Calculated properties

Task: estimate the r²SCAN result for YbLiRb2F6 (space group Fm-3m).
Answer: electrons per atom (filled shells, Rb 4p) 5.9, band centre from the valence band top (filled shells, Rb 4p) -8.57 eV, electrons per atom (filled shells, Yb 5d) 1.1, band centre from the valence band top (filled shells, Yb 5d) -3.59 eV, electrons per atom (filled shells, Yb 4f) 13 and band centre from the valence band top (filled shells, Yb 4f) -1.10 eV

Q: What does r²SCAN give for ZnLa2P4 (space group P-4m2)?
A: The electrons per atom (filled shells, La 5d) is 2.1, the electrons per atom (filled shells, La 4f) is 0.2, the band centre from the Fermi level (filled shells, La 4f) is -1.50 eV, the electrons per atom (filled shells, Zn 3d) is 9.9, the band centre from the Fermi level (filled shells, Zn 3d) is -6.93 eV and the electrons per atom (filled shells, P 3p) is 3.8.

Task: estimate the r²SCAN result for Al9Co4Y11 (space group Cmmm).
Answer: electrons per atom (filled shells, Y 4d) 2.2, band centre from the Fermi level (filled shells, Y 4d) -1.86 eV, electrons per atom (filled shells, Co 3d) 7.9, band centre from the Fermi level (filled shells, Co 3d) -1.66 eV, electrons per atom (filled shells, Al 3p) 2.3 and band centre from the Fermi level (filled shells, Al 3p) -2.03 eV

Q: What does r²SCAN give for K2GeO2 (space group P-1)?
A: The electrons per atom (filled shells, O 2p) is 5.1 and the band centre from the valence band top (filled shells, O 2p) is -3.16 eV.

Q: What does r²SCAN give for Na2LuMoO4(PO4) (space group Ibca)?
A: The electrons per atom (filled shells, Lu 5d) is 1.2, the band centre from the valence band top (filled shells, Lu 5d) is -3.01 eV, the electrons per atom (filled shells, Lu 4f) is 14, the band centre from the valence band top (filled shells, Lu 4f) is -1.30 eV, the electrons per atom (filled shells, Mo 4d) is 3.4 and the band centre from the valence band top (filled shells, Mo 4d) is -3.33 eV.

Q: What does r2SCAN+rVV10 give for Ca3TeS2 (space group Immm)?
A: The electrons per atom (filled shells, Te 5s) is 1.8, the band centre from the valence band top (filled shells, Te 5s) is -10.17 eV, the electrons per atom (filled shells, Te 5p) is 5.4, the band centre from the valence band top (filled shells, Te 5p) is -1.66 eV, the electrons per atom (filled shells, S 3p) is 5.4 and the band centre from the valence band top (filled shells, S 3p) is -2.22 eV.

Q: What does r²SCAN give for TcSrH9 (space group P63/mmc)?
A: The electrons per atom (filled shells, Tc 4d) is 6.2, the band centre from the valence band top (filled shells, Tc 4d) is -2.15 eV, the electrons per atom (filled shells, H 1s) is 1.2 and the band centre from the valence band top (filled shells, H 1s) is -2.19 eV.

Q: What does r²SCAN give for GaRu2Ge (space group P4/mmm)?
A: The electrons per atom (filled shells, Ge 4s) is 1.2, the band centre from the Fermi level (filled shells, Ge 4s) is -9.81 eV, the electrons per atom (filled shells, Ge 4p) is 2.5 and the band centre from the Fermi level (filled shells, Ge 4p) is -4.59 eV.

Q: What does r2SCAN+rVV10 give for C10H13IO5S (space group P-1)?
A: The electrons per atom (filled shells, C 2p) is 2.9, the band centre from the valence band top (filled shells, C 2p) is -5.09 eV, the electrons per atom (filled shells, H 1s) is 0.6, the band centre from the valence band top (filled shells, H 1s) is -5.53 eV, the electrons per atom (filled shells, O 2p) is 4.7 and the band centre from the valence band top (filled shells, O 2p) is -3.15 eV.

Task: estimate the r²SCAN result for AlAg2Sc8 (space group C2/m).
Answer: electrons per atom (filled shells, Sc 3d) 1.9, band centre from the Fermi level (filled shells, Sc 3d) -1.00 eV, electrons per atom (filled shells, Ag 4d) 9.7, band centre from the Fermi level (filled shells, Ag 4d) -5.27 eV, electrons per atom (filled shells, Al 3p) 2.9 and band centre from the Fermi level (filled shells, Al 3p) -1.81 eV

Q: What does r²SCAN give for BiAuPdRh (space group F-43m)?
A: The electrons per atom (filled shells, Bi 6s) is 1.8, the band centre from the Fermi level (filled shells, Bi 6s) is -11.30 eV, the electrons per atom (filled shells, Bi 6p) is 3.1 and the band centre from the Fermi level (filled shells, Bi 6p) is -4.30 eV.

Task: estimate the r²SCAN result for Rh4Ca2GeP3 (space group P-4m2).
Answer: electrons per atom (filled shells, Rh 4d) 8.4, band centre from the Fermi level (filled shells, Rh 4d) -3.32 eV, electrons per atom (filled shells, Ge 4s) 1.4, band centre from the Fermi level (filled shells, Ge 4s) -9.42 eV, electrons per atom (filled shells, Ge 4p) 2.8 and band centre from the Fermi level (filled shells, Ge 4p) -3.98 eV

Task: estimate the r²SCAN result for GaRhSc2 (space group P4/mmm).
Answer: electrons per atom (filled shells, Sc 3d) 1.8, band centre from the Fermi level (filled shells, Sc 3d) -2.29 eV, electrons per atom (filled shells, Rh 4d) 8.4, band centre from the Fermi level (filled shells, Rh 4d) -2.91 eV, electrons per atom (filled shells, Ga 4s) 1.2 and band centre from the Fermi level (filled shells, Ga 4s) -6.62 eV

Task: estimate the r²SCAN result for Zn7La4Ge6 (space group C2/m).
Answer: electrons per atom (filled shells, Ge 4s) 1.5, band centre from the Fermi level (filled shells, Ge 4s) -8.68 eV, electrons per atom (filled shells, Ge 4p) 3.5 and band centre from the Fermi level (filled shells, Ge 4p) -2.66 eV

Q: What does r²SCAN give for MnCu2Sb (space group P4/mmm)?
A: The electrons per atom (filled shells, Sb 5p) is 4.0 and the band centre from the Fermi level (filled shells, Sb 5p) is -4.55 eV.

Task: estimate the r²SCAN result for ScGe3 (space group Cmcm).
Answer: electrons per atom (filled shells, Sc 3d) 2.0, band centre from the Fermi level (filled shells, Sc 3d) -2.16 eV, electrons per atom (filled shells, Ge 4s) 1.4, band centre from the Fermi level (filled shells, Ge 4s) -8.41 eV, electrons per atom (filled shells, Ge 4p) 2.7 and band centre from the Fermi level (filled shells, Ge 4p) -3.38 eV

Q: What does r²SCAN give for Ga3NiSr4 (space group Pmm2)?
A: The electrons per atom (filled shells, Ni 3d) is 9.1, the band centre from the Fermi level (filled shells, Ni 3d) is -1.46 eV, the electrons per atom (filled shells, Ga 4s) is 1.4, the band centre from the Fermi level (filled shells, Ga 4s) is -5.97 eV, the electrons per atom (filled shells, Ga 4p) is 2.9 and the band centre from the Fermi level (filled shells, Ga 4p) is -1.52 eV.

Q: What does r²SCAN give for Ga4AuBa2Ge3 (space group P-4m2)?
A: The electrons per atom (filled shells, Ga 4p) is 2.2, the band centre from the Fermi level (filled shells, Ga 4p) is -3.81 eV, the electrons per atom (filled shells, Ge 4s) is 1.4, the band centre from the Fermi level (filled shells, Ge 4s) is -8.60 eV, the electrons per atom (filled shells, Ge 4p) is 3.0 and the band centre from the Fermi level (filled shells, Ge 4p) is -3.37 eV.

Q: What does r²SCAN give for Zn9Co2La3 (space group Immm)?
A: The electrons per atom (filled shells, Zn 3d) is 10 and the band centre from the Fermi level (filled shells, Zn 3d) is -7.38 eV.

Task: estimate the r²SCAN result for Ga3Sc10As3 (space group P-62m).
Answer: electrons per atom (filled shells, As 4s) 1.6, band centre from the Fermi level (filled shells, As 4s) -11.62 eV, electrons per atom (filled shells, As 4p) 4.0 and band centre from the Fermi level (filled shells, As 4p) -3.63 eV

Q: What does r²SCAN give for FeLaSb2 (space group Pmma)?
A: The electrons per atom (filled shells, Sb 5s) is 1.6, the band centre from the Fermi level (filled shells, Sb 5s) is -9.69 eV, the electrons per atom (filled shells, Sb 5p) is 3.6 and the band centre from the Fermi level (filled shells, Sb 5p) is -3.08 eV.

Task: estimate the r²SCAN result for NpU3Li4S8 (space group R-3m).
Answer: electrons per atom (filled shells, U 6d) 2.2, electrons per atom (filled shells, U 5f) 3.0, band centre from the Fermi level (filled shells, U 5f) -0.92 eV, electrons per atom (filled shells, Np 6d) 2.1, electrons per atom (filled shells, Np 5f) 4.1 and band centre from the Fermi level (filled shells, Np 5f) -1.46 eV

Task: estimate the r²SCAN result for Rh5La2Sb2 (space group P4/mmm).
Answer: electrons per atom (filled shells, La 5d) 2.1, band centre from the Fermi level (filled shells, La 5d) -2.62 eV, electrons per atom (filled shells, La 4f) 0.2, band centre from the Fermi level (filled shells, La 4f) -1.78 eV, electrons per atom (filled shells, Rh 4d) 8.4 and band centre from the Fermi level (filled shells, Rh 4d) -2.17 eV

Q: What does r²SCAN give for Al2InLa2 (space group P4/mbm)?
A: The electrons per atom (filled shells, La 5d) is 2.2, the band centre from the Fermi level (filled shells, La 5d) is -1.52 eV, the electrons per atom (filled shells, La 4f) is 0.1, the band centre from the Fermi level (filled shells, La 4f) is -1.03 eV, the electrons per atom (filled shells, In 5s) is 1.1 and the band centre from the Fermi level (filled shells, In 5s) is -5.69 eV.